{"compound": "ordered Sc₀.₅In₀.₅N", "space_group": "P4/nmm, #129", "method": "PBEsol on HSE06 bands with spin–orbit coupling", "electron mobility at 300 K (normal to the strained plane) [cm²/(V s)]": 0.001, "hole mobility at 300 K (along c) [cm²/(V s)]": 2.916, "hole mobility at 300 K (normal to the strained plane) [cm²/(V s)]": 2.916}